Calculated properties

Crystal & Space group & Case & Functional & Remark & Result \\
\hline
NiSi2 & Fm-3m & randomly placed C atoms on Si sites, 5.8 per 100 lattice sites, or 9% of the Si sites & LDA on PBEsol geometries & many defects may have changed form on relaxing & Fermi-level DOS per atom 0.28 states/(eV atom) \\
tetragonal molybdenum silicide MoSi$_2$ & I4/mmm & randomly distributed substitutional Mo on Si sites, Si-site fraction 5%, overall site fraction 3.2/100 & GGA-PBEsol & run without spin, though such a defect may be magnetic & Fermi-level DOS per atom 0.24 states/(eV atom) \\
Al3Sc & Pm-3m & free-standing 0.47 nm diameter [110] nanowire, 6 atoms per repeat, as Al4Sc2 & RPBE on rescaled r2SCAN geometries & - & Fermi-level DOS per atom 0.866 states/(eV atom) \\
cubic NiAl intermetallic & Pm-3m & free-standing (111) slab, 0.41 nm thick,, 5-layer slab, Al-terminated on both sides & RPBE on rescaled r2SCAN geometries & - & Fermi-level DOS per atom 0.356 states/(eV atom) \\
cubic titanium nitride TiN & Fm-3m & freestanding 0.59-nm-diameter nanowire oriented along the [100] direction, 12-atom Ti$_6$N$_6$ repeat unit & PBEsol on rescaled r2SCAN geometries & - & Fermi-level DOS per atom 0.465 states/(eV atom) \\
cubic AuAl$_2$ intermetallic & Fm-3m & randomly located aluminum vacancy defects (V_Al), Al-site fraction 9%, overall site fraction 5.8/100 & LDA on PBEsol geometries & - & Fermi-level DOS per atom 0.33 states/(eV atom) \\
cubic cobalt silicide CoSi & P2$_1$3 & freestanding 1-nm-diameter nanowire oriented along the [110] direction, 46-atom Co$_{23}$Si$_{23}$ repeat unit & r2SCAN meta-GGA & magnetic here, unlike the bulk, perhaps spuriously & Fermi-level DOS per atom 0.340 states/(eV atom) \\
Cr3Si & Pm-3n & antisite disorder, long-range order parameter 0.75, where 1 is ordered and 0 random & r2SCAN on PBEsol geometries & - & Fermi-level DOS per atom 0.73 states/(eV atom); total energy per atom referenced to the perfect lattice 0.128 eV/atom \\
cubic Ir & Fm-3m & free-standing (111) slab, 0.67 nm thick,, slab of 3 atomic layers, ordered O adlayer (7.8 atoms/nm²) on the top surface & PBEsol on rescaled r2SCAN geometries & functionals differ widely on its moments & N(E$_F$) per atom of the conductor 1.34 states/(eV atom) \\
orthorhombic titanium silicide TiSi$_2$ & Fddd & randomly distributed substitutional Ge on Si sites, Si-site fraction 9%, overall site fraction 6.2/100 & r2SCAN on PBEsol geometries & - & Fermi-level DOS per atom 0.35 states/(eV atom) \\
cubic Ta & Im-3m & free-standing (111) slab, 0.48 nm thick,, 5-atomic-layer-thick film & PBEsol on rescaled r2SCAN geometries & functionals differ widely on its moments & Fermi-level DOS per atom 1.12 states/(eV atom) \\
cubic Cu & Fm-3m & free-standing (100) slab, 2.32 nm thick,, 13-atomic-layer-thick film & RPBE on rescaled r2SCAN geometries & - & Fermi-level DOS per atom 0.309 states/(eV atom) \\
cubic cobalt silicide CoSi$_2$ & Fm-3m & free-standing (111) slab, 1.84 nm thick,, 18 atomic planes, both surfaces ending in Si 0.77 Å above the adjacent Co plane as cut, ordered H overlayer adsorbed on the upper surface at a coverage of 8.2 atoms nm⁻² & r2SCAN meta-GGA & - & N(E$_F$) per atom of the conductor 0.371 states/(eV atom) \\
cubic Mo & Im-3m & free-standing (110) slab, 2.9 nm thick,, 13-atomic-layer-thick film & PBEsol on rescaled r2SCAN geometries & - & Fermi-level DOS per atom 0.661 states/(eV atom) \\
cubic IrAl intermetallic & Pm-3m & free-standing (110) slab, 0.64 nm thick,, slab of 3 atomic layers, ordered Cl adlayer (7.9 atoms/nm²) on the top surface & RPBE on rescaled r2SCAN geometries & - & N(E$_F$) per atom of the conductor 0.506 states/(eV atom) \\
cubic molybdenum silicide Mo$_3$Si & Pm-3n & randomly distributed substitutional Si on Mo sites, Mo-site fraction 16%, overall site fraction 12.0/100 & LDA on PBEsol geometries & - & Fermi-level DOS per atom 0.54 states/(eV atom) \\